compound & system & method & remark & result \\
\hline
amorphous In-Zn oxide (In:Zn = 1:3) & O atom (neighbours Zn at 1.93 Å (which has 4 O), Zn at 1.98 Å (4 O), Zn at 2.05 Å (4 O), In at 2.22 Å (6 O); 2.14 Å from the defect) at an O vacancy (charge +2; the missing O was bonded to 3 In and 1 Zn; nearest metals Zn at 1.7 Å, In at 2.6 Å, In at 2.7 Å, In at 2.8 Å and Zn at 3.2 Å) & LAK ΔSCF on r2SCAN geometries & not checked against measurements; a learned potential made the glass; includes a lasting rearrangement of the glass; without the cell's charged background, about 0.2 eV higher per unit of positive charge & oxygen 1s core-level binding energy minus its mean value in the film without defects 0.09 eV \\
a-InGaZnO$_4$ at a low density of 5.53 g/cm³ & O atom (neighbours Ga at 1.84 Å (which has 4 O), In at 2.09 Å (5 O), In at 2.10 Å (4 O)), defect-free, quenched sample 3 & r2SCAN ΔSCF & not checked against measurements; a learned potential made the glass & oxygen 1s core-level binding energy minus its mean value in the film without defects 0.49 eV \\
α-cristobalite SiO2(101) with 4.9 single silanols per nm² & O atom (in C4H11HfO3; bonded to C and Hf; one of 2 alike) of the adsorbed product of the step O-Hf(OEt)3* + H2O → O-Hf(OH)(OEt)2* + EtOH (earlier: Hf(OEt)4 monomer binds at O-H and loses OEt as EtOH), coverage 0.61 per nm² & r2SCAN ΔSCF on r2SCAN+rVV10 geometries & not checked against measurements; the product may have lower forms & core-level O 1s binding-energy shift (relative to O bonded to C and Hf in gaseous Hf(OEt)4) 0.45 eV; initial-state part of the O 1s shift (relative to O bonded to C and Hf in gaseous Hf(OEt)4) 0.99 eV; final-state (screening) part of the O 1s shift (relative to O bonded to C and Hf in gaseous Hf(OEt)4) -0.54 eV \\
non-crystalline In$_2$O$_3$ & random atom, defect-free & LAK ΔSCF on r2SCAN geometries & not checked against measurements; a learned potential made the glass & O 1s chemical shift with respect to the average O 1s binding energy in the defect-free film, highest of 32 sites 0.78 eV; 1σ scatter in ΔE$_B$(O 1s) over 32 sites 0.34 eV; average O 1s binding energy shift of the 13 O atoms coordinated by 3 In, with respect to the O average in the defect-free film -0.26 eV; average O 1s binding energy shift of the 19 O atoms coordinated by 4 In, with respect to the O average in the defect-free film 0.21 eV \\